Relaxed structures from a DFT study of interstitial Ag in Ge4Se3S (P-1)

They can include metastable forms and reference structures, such as a clean host or a free molecule. Learned potentials proposed many of the starting structures, and made any amorphous part.

A periodic cell (AgGe32S8Se24, charge -1), relaxed in r2SCAN+rVV10 with forces of up to 0.16 eV/Å left:
65
Lattice="-11.7588 0.0165 -0.0215 3.5389 -2.9523 -10.8487 -3.7098 -11.5476 0.0072" pbc="T T T"
Ge -5.803 -13.392 -9.565
Ge -11.671 -13.306 -9.479
Ge -1.104 -7.667 -9.488
Ge -6.991 -7.609 -9.492
Ge -4.471 -4.857 -9.498
Ge -3.582 -10.548 -9.346
Ge -9.447 -10.352 -9.317
Se -9.544 -7.794 -9.314
Se -6.977 -5.083 -9.275
Ge 1.456 -4.698 -9.342
Se -8.25 -13.912 -9.219
Se -2.415 -13.684 -9.176
Se -0.192 -10.814 -9.18
Se -1.095 -5.12 -9.212
Se -6.114 -10.906 -9.097
Se -3.615 -8.015 -9.094
S -3.067 -10.877 -6.994
Se -0.633 -7.975 -6.966
Se -6.593 -7.91 -6.959
S -3.906 -5.204 -7.037
S -9.977 -4.919 -7.024
Se -1.623 -2.231 -7.048
Se -7.367 -2.089 -7.02
S -9.281 -10.238 -6.941
Ge -8.379 -13.127 -6.837
Ge -9.819 -7.66 -6.755
Ge -7.602 -4.626 -6.797
Ge -2.846 -13.274 -6.685
Ge -0.658 -10.499 -6.68
Ge -1.404 -4.753 -6.734
Ge -6.919 -10.562 -6.624
Ge -4.096 -7.637 -6.552
Ge -4.731 -3.661 -5.381
Ag -6.767 -4.387 -4.165
Ge -4.413 -9.715 -4.053
Ge -7.93 -7.129 -4.111
Ge -2.097 -6.929 -4.057
Ge 0.359 -3.996 -4.088
Ge -8.996 -1.16 -4.06
Ge -2.981 -1.159 -4.095
Ge -10.311 -9.836 -4.028
S -2.823 -3.574 -3.961
Se -10.18 -12.358 -3.76
Se -4.229 -12.287 -3.778
Se -5.456 -6.792 -3.818
Se -11.351 -6.504 -3.761
S -7.929 -9.511 -3.696
S -2.034 -9.332 -3.731
S -9.045 -3.536 -3.543
Se -4.906 -9.464 -1.552
Se -2.588 -6.491 -1.58
Se -5.989 -3.656 -1.552
Se -11.961 -3.593 -1.631
Se -3.51 -0.82 -1.582
Se -9.438 -0.643 -1.583
Se -10.829 -9.359 -1.546
Se -8.401 -6.541 -1.549
Ge -2.761 -3.961 -1.51
Ge -13.35 -9.668 -1.366
Ge -7.41 -9.845 -1.321
Ge -5.101 -6.919 -1.341
Ge -6.033 -1.185 -1.259
Ge -0.194 -1.084 -1.271
Ge -10.896 -6.829 -1.249
Ge -8.431 -4.026 -1.112

A periodic cell (AgGe32S8Se24, charge +1), relaxed in r2SCAN+rVV10:
65
Lattice="-11.7588 0.0165 -0.0215 3.5389 -2.9523 -10.8487 -3.7098 -11.5476 0.0072" pbc="T T T"
Ge -9.301 -10.553 -9.581
Ge -6.95 -7.661 -9.552
Ge -1.146 -7.606 -9.631
Ge -11.738 -13.467 -9.494
Ge -5.837 -13.532 -9.508
Ge -3.346 -10.567 -9.492
Ge -4.538 -4.845 -9.455
Ge 1.295 -4.764 -9.502
Se -5.848 -10.974 -9.316
Se -9.474 -8.024 -9.315
Se -3.604 -8.034 -9.27
Se -8.361 -13.867 -9.238
Se -2.501 -13.791 -9.206
Se -0.022 -10.938 -9.197
Se -7.058 -5.163 -9.193
Se -1.217 -5.105 -9.207
S -8.687 -11.057 -7.221
S -2.967 -10.908 -7.087
Se -6.475 -8.074 -7.059
Se -0.713 -7.975 -7.088
S -4.092 -5.172 -7.07
S -9.997 -5.114 -7.13
Se -7.611 -2.249 -7.002
Se -1.757 -2.213 -6.999
Ge -6.296 -10.639 -6.873
Ge -10.04 -7.464 -6.927
Ge -5.068 -1.904 -6.751
Ge -2.946 -13.315 -6.684
Ge -0.606 -10.517 -6.746
Ge -3.969 -7.594 -6.746
Ge -7.592 -4.793 -6.713
Ge -1.72 -4.769 -6.697
Ag -9.009 -9.257 -5.506
Ge -4.817 -9.698 -4.086
Ge -7.704 -6.97 -4.055
Ge -1.913 -7.017 -4.117
Ge -5.427 -3.952 -4.115
Ge 0.401 -3.955 -4.09
Ge -9.186 -1.211 -4.061
Ge -3.245 -1.185 -4.091
Ge -11.018 -9.737 -3.976
Se -11.198 -6.459 -3.853
Se -10.447 -12.194 -3.795
Se -4.494 -12.215 -3.824
Se -5.248 -6.443 -3.772
S -8.987 -3.599 -3.766
S -3.065 -3.585 -3.778
S -7.322 -9.372 -3.651
S -1.688 -9.441 -3.72
Se -8.259 -6.472 -1.603
Se -2.351 -6.495 -1.622
Se -11.884 -3.519 -1.637
Se -6.002 -3.529 -1.638
Se -9.539 -0.699 -1.566
Se -3.629 -0.731 -1.591
Se -4.681 -9.379 -1.545
Se -10.65 -9.322 -1.54
Ge -2.607 -3.954 -1.405
Ge -8.49 -3.946 -1.395
Ge -13.229 -9.706 -1.311
Ge -10.765 -6.782 -1.341
Ge -4.826 -6.849 -1.253
Ge -6.153 -1.014 -1.307
Ge -0.291 -1.008 -1.314
Ge -7.237 -9.763 -1.227

A periodic cell (AgGe32S8Se24, charge +3), relaxed in r2SCAN+rVV10 with forces of up to 0.12 eV/Å left:
65
Lattice="-11.7588 0.0165 -0.0215 3.5389 -2.9523 -10.8487 -3.7098 -11.5476 0.0072" pbc="T T T"
Ge -0.713 -12.789 -10.273
Ag -7.393 -3.148 -9.796
Ge -1.101 -7.638 -9.544
Ge 1.324 -4.652 -9.473
Ge -5.881 -13.483 -9.38
Ge -9.403 -10.579 -9.388
Ge -6.927 -7.837 -9.405
Se -2.803 -13.643 -9.257
Ge -3.572 -10.512 -9.34
Se -6.057 -10.94 -9.153
Se -0.24 -10.667 -9.203
Se -9.438 -8.052 -9.185
Se -3.629 -7.991 -9.185
Se -1.18 -5.094 -9.195
Ge -4.382 -4.899 -9.207
Se -8.34 -13.914 -9.04
Se -6.826 -5.378 -8.82
Se -7.639 -2.206 -7.16
S -9.984 -5.041 -7.09
S -8.969 -10.915 -7.005
Se -0.656 -7.938 -7.002
S -3.059 -10.872 -6.883
Se -6.512 -8.091 -6.907
S -3.937 -5.225 -6.882
Se -1.733 -2.259 -6.893
Ge -3.969 -7.639 -6.668
Ge -9.906 -7.452 -6.695
Ge -1.545 -4.824 -6.651
Ge -2.946 -13.329 -6.613
Ge -6.58 -10.606 -6.64
Ge -12.378 -10.455 -6.625
Ge -5.227 -1.78 -6.534
Ge -7.695 -4.592 -6.34
Ge -4.079 -9.939 -4.634
Ge -8.947 -1.16 -4.153
Ge -10.258 -9.716 -4.118
Ge -7.93 -6.925 -4.096
Ge -2.005 -6.934 -4.114
Ge -5.38 -3.998 -4.112
Ge -11.324 -3.943 -4.067
Ge -3.059 -1.222 -4.133
Se -4.202 -12.402 -3.901
S -1.839 -9.402 -3.883
Se -10.166 -12.27 -3.827
S -7.88 -9.352 -3.765
Se -11.253 -6.493 -3.825
Se -5.401 -6.531 -3.803
S -8.911 -3.568 -3.813
S -2.994 -3.616 -3.731
Se -4.997 -9.27 -1.697
Se -10.805 -9.352 -1.599
Se -2.462 -6.5 -1.598
Se -8.365 -6.442 -1.583
Se -5.95 -3.571 -1.621
Se -9.346 -0.714 -1.643
Se -3.499 -0.678 -1.607
Ge -13.297 -9.728 -1.518
Se -11.765 -3.601 -1.539
Ge -7.513 -9.697 -1.405
Ge -8.467 -3.906 -1.423
Ge -0.06 -1.113 -1.408
Ge -10.872 -6.813 -1.334
Ge -4.997 -6.726 -1.317
Ge -2.56 -3.965 -1.349
Ge -5.991 -1.055 -1.332

A periodic cell (AgGe32S8Se24, charge +2, atomic moments summing to 0.7 μB), relaxed in r2SCAN+rVV10 with forces of up to 0.12 eV/Å left:
65
Lattice="-11.7588 0.0165 -0.0215 3.5389 -2.9523 -10.8487 -3.7098 -11.5476 0.0072" pbc="T T T"
Ag -3.33 -5.954 -10.531
Ge -11.815 -13.416 -9.667
Ge -6.917 -7.629 -9.565
Ge -5.911 -13.512 -9.529
Ge -3.429 -10.714 -9.464
Ge -9.318 -10.55 -9.506
Ge 1.378 -4.844 -9.453
Ge -0.954 -7.81 -9.41
Se -2.55 -13.853 -9.287
Se -0.094 -10.899 -9.287
Se -9.412 -8.011 -9.285
Se -8.451 -13.744 -9.168
Se -5.957 -10.988 -9.242
Se -7.142 -5.098 -9.15
Se -3.467 -8.191 -9.07
Se -1.103 -5.243 -9.108
Ge -4.779 -4.603 -9.132
S -2.971 -11.014 -7.101
S -8.913 -10.84 -7.102
Se -6.511 -8.005 -7.063
S -10.027 -5.145 -7.074
Se -7.718 -2.157 -7.116
Se -0.569 -8.082 -6.955
Se -1.751 -2.254 -7.042
S -4.1 -5.15 -6.907
Ge -12.336 -10.629 -6.802
Ge 0.79 -1.862 -6.785
Ge -6.509 -10.545 -6.743
Ge -9.833 -7.581 -6.746
Ge -8.956 -13.211 -6.62
Ge -4.044 -7.634 -6.566
Ge -1.652 -4.751 -6.615
Ge -7.71 -4.66 -6.611
Ge -5.243 -4.131 -4.616
Ge -12.807 -12.611 -4.23
Ge -4.354 -9.733 -4.156
Ge -10.253 -9.648 -4.22
Ge -7.888 -6.936 -4.215
Ge 0.346 -3.952 -4.178
Ge -3.112 -1.179 -4.212
Ge -2.023 -6.932 -4.116
Se -10.258 -12.2 -4.02
S -9.015 -3.515 -4.021
Se -4.327 -12.275 -3.879
S -7.856 -9.339 -3.86
Se -5.359 -6.585 -3.911
Se -11.277 -6.467 -3.871
S -2.969 -3.604 -3.889
S -1.978 -9.348 -3.818
Se -5.991 -3.567 -2.056
Se -10.763 -9.34 -1.716
Se -4.907 -9.349 -1.672
Se -8.325 -6.435 -1.716
Ge -8.515 -3.922 -1.71
Se -11.849 -3.56 -1.691
Se -9.436 -0.678 -1.712
Se -3.597 -0.699 -1.712
Se -2.451 -6.466 -1.634
Ge -6.078 -1.054 -1.589
Ge -13.284 -9.683 -1.477
Ge -7.433 -9.702 -1.496
Ge -2.624 -3.931 -1.471
Ge -10.826 -6.811 -1.374
Ge -4.961 -6.812 -1.366
Ge -0.185 -1.047 -1.381

A periodic cell (AgGe32S8Se24, charge +2, atomic moments summing to 0.7 μB), relaxed in r2SCAN+rVV10 with forces of up to 0.12 eV/Å left:
65
Lattice="-11.7588 0.0165 -0.0215 3.5389 -2.9523 -10.8487 -3.7098 -11.5476 0.0072" pbc="T T T"
Ge -0.221 -13.282 -9.995
Ge -6.918 -7.708 -9.584
Ge -5.832 -13.459 -9.544
Ge -9.34 -10.544 -9.533
Ge -1.046 -7.688 -9.509
Ge -4.463 -4.842 -9.465
Ge 1.334 -4.777 -9.489
Ge -3.423 -10.595 -9.429
Se -8.34 -13.845 -9.331
Se -2.609 -13.786 -9.29
Se -0.12 -10.84 -9.284
Se -9.427 -8.02 -9.259
Se -6.99 -5.18 -9.344
Se -5.939 -10.939 -9.23
Se -3.543 -8.069 -9.214
Se -1.153 -5.157 -9.198
Se -7.658 -2.199 -7.445
S -8.884 -10.924 -7.148
S -2.978 -10.943 -7.057
Se -6.5 -7.995 -7.064
S -4.064 -5.176 -7.083
S -9.948 -5.127 -7.138
Se -0.616 -8.018 -7.007
Se -1.75 -2.234 -7.041
Ge -8.813 -13.31 -6.933
Ge -7.578 -4.764 -6.942
Ge -2.902 -13.359 -6.751
Ge -12.343 -10.571 -6.774
Ge -6.499 -10.535 -6.766
Ge -9.866 -7.539 -6.76
Ge -3.989 -7.587 -6.741
Ge -1.694 -4.772 -6.719
Ag -6.8 -2.883 -5.104
Ge -4.362 -9.78 -4.2
Ge -2.023 -6.946 -4.182
Ge -3.188 -1.199 -4.169
Ge -10.316 -9.634 -4.114
Ge -7.938 -6.875 -4.128
Ge 0.406 -3.964 -4.149
Ge -12.857 -12.558 -4.025
Se -11.265 -6.486 -3.852
Se -4.38 -12.317 -3.844
S -1.997 -9.372 -3.798
S -7.925 -9.276 -3.796
Se -5.362 -6.571 -3.756
Ge -5.219 -4.146 -3.795
Se -10.334 -12.155 -3.673
S -2.97 -3.62 -3.704
S -8.997 -3.448 -3.702
Se -4.939 -9.381 -1.661
Se -11.81 -3.577 -1.663
Se -3.593 -0.672 -1.673
Se -10.835 -9.292 -1.637
Se -2.431 -6.505 -1.634
Se -8.361 -6.424 -1.64
Se -9.546 -0.617 -1.585
Se -5.917 -3.618 -1.481
Ge -7.477 -9.685 -1.414
Ge -13.357 -9.627 -1.432
Ge -10.878 -6.773 -1.323
Ge -2.519 -3.997 -1.284
Ge -8.467 -3.924 -1.326
Ge -0.265 -1.075 -1.33
Ge -4.92 -6.875 -1.213
Ge -6.027 -1.074 -1.179

A periodic cell (AgGe32S8Se24, charge +1), relaxed in r2SCAN+rVV10 with forces of up to 0.10 eV/Å left:
65
Lattice="-11.7588 0.0165 -0.0215 3.5389 -2.9523 -10.8487 -3.7098 -11.5476 0.0072" pbc="T T T"
Ag -0.765 -2.862 -10.261
Ge -6.457 -12.967 -10.111
Ge -6.942 -7.693 -9.552
Ge -11.714 -13.495 -9.501
Ge -1.077 -7.74 -9.497
Ge -9.405 -10.559 -9.401
Ge -3.537 -10.64 -9.356
Ge -4.479 -4.762 -9.425
Se -8.573 -13.761 -9.179
Se -0.137 -10.975 -9.174
Se -3.58 -8.094 -9.188
Se -9.466 -8.047 -9.219
Se -6.996 -5.153 -9.203
Ge 1.468 -4.927 -9.231
Se -6.117 -10.737 -9.135
Se -1.074 -5.231 -9.003
Se 1.338 -2.406 -8.854
S -3.066 -10.921 -6.966
Se -0.646 -8.07 -6.996
Se -6.537 -7.952 -7.005
S -4.076 -5.13 -7.04
Se -7.604 -2.277 -6.985
Se -1.77 -2.218 -6.957
S -8.956 -10.897 -6.935
S -9.861 -5.271 -6.919
Ge -0.675 -10.589 -6.692
Ge -9.875 -7.662 -6.72
Ge -4.01 -7.54 -6.679
Ge -7.466 -4.828 -6.681
Ge -6.547 -10.461 -6.57
Ge -5.145 -1.802 -6.587
Ge -1.714 -4.718 -6.519
Ge 0.646 -1.764 -6.35
Ge -10.072 -9.928 -4.683
Ge -2.911 -1.391 -4.576
Ge -7.917 -6.93 -4.183
Ge -4.348 -9.754 -4.1
Ge -2.056 -6.95 -4.066
Ge -11.301 -4.02 -4.103
Ge -5.409 -4.021 -4.13
Ge -9.032 -1.184 -4.137
Se -10.191 -12.389 -3.983
S -7.801 -9.372 -4.018
Se -4.247 -12.298 -3.813
Se -11.292 -6.561 -3.798
Se -5.4 -6.553 -3.824
S -3.004 -3.712 -3.83
S -8.934 -3.589 -3.774
S -1.972 -9.365 -3.733
Se -3.568 -0.716 -1.888
Se -8.353 -6.507 -1.651
Ge -7.453 -9.74 -1.638
Se -4.94 -9.389 -1.614
Se -10.811 -9.347 -1.621
Se -2.499 -6.472 -1.57
Se -11.849 -3.6 -1.627
Se -5.933 -3.613 -1.64
Se -9.428 -0.692 -1.612
Ge -6.038 -1.082 -1.503
Ge -13.341 -9.71 -1.379
Ge -8.453 -3.97 -1.41
Ge -2.621 -3.91 -1.425
Ge -5.007 -6.85 -1.303
Ge -10.857 -6.806 -1.306
Ge -0.167 -1.101 -1.275

A periodic cell (AgGe32S8Se24, charge +1), relaxed in r2SCAN+rVV10 with forces of up to 0.12 eV/Å left:
65
Lattice="-11.7588 0.0165 -0.0215 3.5389 -2.9523 -10.8487 -3.7098 -11.5476 0.0072" pbc="T T T"
Ge -11.743 -13.44 -9.516
Ge -6.975 -7.679 -9.506
Ge -1.129 -7.666 -9.542
Ge -9.295 -10.56 -9.399
Ge -4.514 -4.781 -9.402
Ge 1.349 -4.793 -9.432
Ge -5.855 -13.452 -9.304
Se -8.357 -13.783 -9.175
Se -2.494 -13.799 -9.215
Se -0.066 -10.928 -9.212
Ge -3.426 -10.572 -9.224
Se -9.482 -8.026 -9.245
Se -3.627 -8.042 -9.195
Se -7.038 -5.137 -9.204
Se -1.175 -5.139 -9.215
Se -5.934 -10.919 -8.825
S -9.976 -5.125 -7.086
S -8.962 -10.89 -6.98
Se -0.666 -8.006 -7.042
Se -6.578 -7.9 -6.967
S -4.081 -5.139 -7.035
Se -7.619 -2.203 -7.018
S -2.906 -10.956 -6.893
Se -1.679 -2.289 -6.858
Ge -9.924 -7.541 -6.76
Ge -8.828 -13.318 -6.681
Ge -12.278 -10.52 -6.725
Ge -4.044 -7.545 -6.699
Ge -1.677 -4.836 -6.706
Ge -7.597 -4.746 -6.723
Ge 0.869 -1.854 -6.687
Ge -6.66 -10.368 -6.302
Ge -10.251 -9.78 -4.338
Ge -4.255 -9.823 -4.292
Ge -7.917 -6.888 -4.28
Ge -2.999 -1.278 -4.274
Ge -2.117 -6.916 -4.174
Ge -5.447 -3.952 -4.153
Ge -12.725 -12.634 -4.135
Ge 0.377 -3.863 -4.118
S -7.828 -9.362 -3.964
Se -11.378 -6.405 -3.961
Se -10.184 -12.267 -3.85
Se -4.228 -12.329 -3.808
S -1.934 -9.351 -3.837
Se -5.441 -6.488 -3.834
S -3.04 -3.659 -3.814
S -8.98 -3.483 -3.818
Se -4.788 -9.396 -1.757
Se -10.88 -9.247 -1.845
Se -8.482 -6.304 -1.791
Ge -7.161 -9.9 -1.701
Se -6 -3.527 -1.654
Se -3.474 -0.777 -1.737
Se -2.532 -6.478 -1.636
Se -11.87 -3.582 -1.625
Se -9.411 -0.638 -1.623
Ge -13.342 -9.654 -1.465
Ge -11.01 -6.69 -1.503
Ge -8.54 -3.778 -1.454
Ge -2.641 -3.939 -1.414
Ge -6.013 -1.003 -1.353
Ge -5.025 -6.865 -1.332
Ge -0.148 -1.064 -1.267
Ag -8.744 -8.589 -0.403

A periodic cell (AgGe72S18Se54, atomic moments summing to 0.6 μB), relaxed in r2SCAN+rVV10:
145
Lattice="7.2487 8.5952 -10.8559 7.1351 8.7137 10.8612 10.3895 -8.62 10.8881" pbc="T T T"
Ge 7.7 6.778 -6.731
Ag 10.225 8.326 -6.655
Ge 10.603 10.567 -5.673
Ge 7.549 4.658 -4.111
Ge 10.066 7.613 -3.994
Se 10.102 5.075 -3.861
Ge 12.503 10.394 -3.832
S 12.461 7.972 -3.695
Se 4.726 2.181 -1.64
Se 10.578 2.198 -1.637
Se 7.131 5.107 -1.611
Se 13.017 5.059 -1.588
Se 9.487 7.985 -1.524
Ge 2.209 1.85 -1.357
Ge 8.047 1.871 -1.416
Ge 13.943 1.861 -1.4
Ge 6.939 7.643 -1.406
Se 11.904 10.882 -1.445
Ge 11.762 13.458 -1.38
Ge 4.619 4.713 -1.333
Ge 10.497 4.722 -1.343
Ge 12.917 7.584 -1.325
Ge 9.427 10.488 -1.179
Ge 5.984 1.061 1.346
Ge 11.922 1.047 1.4
Ge 8.469 3.922 1.443
Ge 10.871 6.821 1.388
Ge 16.753 6.806 1.389
Ge 15.629 12.623 1.368
Ge 17.8 0.996 1.464
Ge 14.383 3.899 1.468
Ge 13.307 9.686 1.477
Se 3.519 0.715 1.605
Se 9.402 0.694 1.627
Se 15.248 0.684 1.611
Se 5.935 3.627 1.644
Se 8.362 6.469 1.642
Se 15.47 15.145 1.633
Se 11.849 3.59 1.677
Se 17.736 3.552 1.671
Se 14.241 6.444 1.662
Se 16.655 9.341 1.667
Se 10.78 9.356 1.699
Se 13.128 12.22 1.657
S 4.215 -2.322 3.563
S 15.735 -2.261 3.788
S 9.979 -2.211 3.798
S 8.914 3.549 3.807
S 14.835 3.525 3.829
S 13.736 9.323 3.839
S 7.849 9.356 3.799
Se 6.418 0.722 3.858
Se 12.317 0.706 3.886
Se 18.025 0.663 3.942
Se 11.272 6.484 3.886
Se 17.172 6.464 3.883
Se 16.062 12.256 3.859
Ge 6.533 -1.84 4.072
Ge 12.363 -1.84 4.146
Ge 8.946 1.11 4.113
Ge 14.889 1.08 4.111
Ge 17.218 3.905 4.141
Ge 5.483 4.071 4.114
Ge 7.928 6.943 4.114
Ge 13.799 6.893 4.15
Ge 12.648 12.677 4.131
Ge 11.296 3.923 4.155
Ge 10.221 9.722 4.169
Ge 16.12 9.709 4.151
Ge 8.681 -1.01 6.746
Ge 14.538 -1.041 6.748
Ge 16.82 1.739 6.657
Ge 10.998 1.779 6.744
Ge 7.588 4.798 6.742
Ge 13.462 4.764 6.732
Ge 9.908 7.585 6.75
Ge 12.371 10.566 6.733
Ge 18.262 10.559 6.744
Ge 6.2 -3.955 6.764
Ge 12.073 -4.001 6.774
Ge 19.329 4.9 6.796
Ge 15.777 7.594 6.76
Se 8.729 -3.558 7.029
Se 14.599 -3.583 7.045
Se 13.517 2.215 7.039
Se 12.424 8.004 7.019
Se 18.304 8.005 7.043
S 16.934 -0.657 7.09
S 11.061 -0.642 7.079
Se 7.729 2.225 7.054
Se 19.353 2.31 7.128
S 9.957 5.157 7.075
S 15.84 5.165 7.081
S 21.717 5.165 7.132
S 14.756 10.943 7.073
S 20.64 10.923 7.087
Se 9.222 -6.431 9.237
Se 14.024 -0.668 9.233
Se 16.453 2.239 9.178
Se 7.034 5.125 9.228
Se 12.922 5.123 9.214
Se 9.456 8.019 9.25
Se 15.332 8.04 9.245
Se 11.638 -3.532 9.267
Se 8.183 -0.673 9.252
Se 10.598 2.225 9.254
Se 18.788 5.139 9.268
Se 21.212 8.032 9.264
Ge 10.409 4.772 9.45
Ge 16.259 4.77 9.44
Ge 9.132 -3.898 9.536
Ge 11.497 -0.993 9.456
Ge 13.941 1.869 9.529
Ge 6.945 7.665 9.537
Ge 12.825 7.662 9.515
Ge 8.107 1.859 9.574
Ge 18.702 7.678 9.552
Ge 10.716 6.977 11.977
Ge 15.362 -1.748 12.213
Ge 14.286 3.99 12.221
Ge 12.998 -4.691 12.276
Ge 11.938 1.059 12.293
Ge 17.794 1.098 12.322
Ge 20.132 3.992 12.258
Ge 16.71 6.873 12.281
Ge 22.507 6.857 12.277
Se 12.858 -2.124 12.475
Se 15.273 0.792 12.507
Se 11.783 3.588 12.472
Se 17.628 3.628 12.504
Se 14.196 6.536 12.475
Se 19.994 6.522 12.508
S 13.472 -4.762 14.731
Se 15.806 -2.029 14.718
S 12.369 0.735 14.667
Se 14.67 3.682 14.729
Se 20.532 3.638 14.759
Ge 12.451 -1.701 14.987
Ge 14.739 1.128 15.004
Ge 11.339 4.009 14.953
Ge 17.191 4.087 15
Ge 14.431 -0.999 17.636
Ge 16.909 1.936 17.623
Se 16.949 -0.617 17.916
S 19.28 2.302 17.988

A periodic cell (AgGe72S18Se54, charge +2, atomic moments summing to 0.7 μB), relaxed in r2SCAN+rVV10:
145
Lattice="7.2487 8.5952 -10.8559 7.1351 8.7137 10.8612 10.3895 -8.62 10.8881" pbc="T T T"
S 5.487 6.387 -7.005
Se 7.845 9.3 -6.943
Ge 10.388 9.641 -6.654
Ge 7.866 6.754 -6.64
Ge 7.542 4.644 -4.067
Ge 13.346 4.643 -4.097
Ge 10.001 7.602 -4.063
Ge 12.325 10.42 -4.046
Se 4.278 5.051 -3.875
Se 10.055 5.056 -3.764
S 12.383 7.993 -3.734
Se 4.671 2.193 -1.6
Se 10.562 2.186 -1.576
Se 7.062 5.1 -1.583
Se 12.981 5.093 -1.593
Se 9.458 7.961 -1.582
Se 11.885 10.867 -1.565
Ge 2.137 1.904 -1.455
Ge 8.033 1.865 -1.36
Ge 13.92 1.871 -1.386
Ge 6.928 7.636 -1.386
Ge 12.821 7.63 -1.378
Ge 11.745 13.408 -1.364
Ge 4.546 4.727 -1.347
Ge 10.474 4.72 -1.271
Ge 9.378 10.496 -1.286
Ge 11.935 1.049 1.407
Ge 17.829 0.958 1.447
Ge 6.048 1.051 1.392
Ge 10.811 6.852 1.396
Ge 15.609 12.621 1.408
Ge 8.491 3.929 1.473
Ge 14.392 3.929 1.532
Ge 13.255 9.706 1.516
Se 3.541 0.676 1.696
Se 9.421 0.694 1.681
Se 15.312 0.665 1.714
Se 5.965 3.591 1.711
Se 11.878 3.588 1.716
Se 8.315 6.467 1.687
Se 10.73 9.38 1.701
Se 13.11 12.242 1.692
Se 15.522 15.147 1.723
Se 14.11 6.487 1.798
Ge 16.479 7.016 1.75
Se 16.569 9.447 1.818
Se 17.829 3.483 1.878
S 4.103 -2.228 3.84
S 9.969 -2.204 3.841
S 8.927 3.56 3.841
Se 6.448 0.718 3.889
Se 12.335 0.722 3.913
S 14.806 3.542 3.893
Se 5.389 6.473 3.912
Se 11.191 6.505 3.919
S 7.831 9.325 3.853
S 13.643 9.38 3.914
Se 10.208 12.218 3.889
Se 16.012 12.306 3.928
S 3.128 3.484 3.961
Se 17.075 6.51 4.096
Ge 6.481 -1.838 4.183
Ge 12.336 -1.816 4.209
Ge 8.976 1.135 4.166
Ge 14.863 1.104 4.204
Ge 5.51 3.913 4.214
Ge 11.296 3.954 4.206
Ge 7.897 6.902 4.188
Ge 10.216 9.654 4.197
Ge 12.734 12.678 4.187
Ge 18.543 12.662 4.195
Ge 17.146 3.93 4.332
Ge 19.62 6.921 4.336
Ge 13.665 6.963 4.327
Ge 16.007 9.788 4.33
Ge 12.264 -4.157 6.315
Ge 14.556 -1.012 6.747
Ge 8.56 -0.918 6.748
Ge 16.844 1.824 6.833
Ge 10.932 1.91 6.784
Ge 7.569 4.784 6.792
Ge 13.438 4.788 6.813
Ge 19.32 4.76 6.836
Ge 9.865 7.588 6.811
Ge 21.614 7.567 6.841
Ge 18.216 10.546 6.809
Ge 12.354 10.553 6.79
Se 8.607 -3.499 6.931
Ge 15.737 7.601 6.854
S 10.957 -0.523 6.99
S 16.916 -0.602 7.128
Se 7.604 2.23 7.077
Se 13.474 2.239 7.072
Se 19.363 2.214 7.109
S 9.945 5.158 7.137
Se 12.388 8 7.08
Se 18.262 7.999 7.117
S 14.734 10.929 7.124
S 20.595 10.93 7.116
S 21.694 5.148 7.162
S 15.812 5.17 7.162
Se 11.599 -3.511 8.873
Se 9.208 -6.412 9.222
Se 13.97 -0.674 9.229
Ge 11.453 -0.967 9.286
Se 8.098 -0.648 9.255
Se 10.511 2.241 9.295
Se 16.381 2.253 9.313
Se 7.019 5.143 9.274
Se 12.893 5.12 9.287
Se 18.767 5.129 9.304
Se 15.303 8.037 9.33
Se 21.181 8.041 9.314
Se 9.418 8.062 9.29
Ge 9.085 -3.895 9.351
Ge 10.367 4.788 9.503
Ge 16.238 4.793 9.528
Ge 8.004 1.886 9.569
Ge 13.876 1.865 9.56
Ge 6.92 7.677 9.561
Ge 12.798 7.654 9.589
Ge 18.678 7.667 9.611
Ag 10.797 -2.86 11.254
Ge 15.443 -1.795 12.302
Ge 14.26 3.983 12.257
Ge 20.104 4.016 12.26
Ge 10.8 6.848 12.335
Ge 16.679 6.864 12.327
Ge 11.892 1.046 12.395
Ge 17.789 1.081 12.372
Ge 22.567 6.834 12.376
Ge 13.139 -4.823 12.519
Se 15.261 0.735 12.598
Se 11.758 3.578 12.559
Se 17.625 3.624 12.562
Se 14.152 6.522 12.563
Se 20.036 6.528 12.602
Se 12.965 -2.256 12.732
S 12.334 0.715 14.759
Se 14.662 3.639 14.759
Ge 17.162 4.088 15.038
Ge 14.726 1.092 15.082
Ge 16.886 1.898 17.594
Se 16.888 -0.635 17.942
S 19.289 2.203 17.888
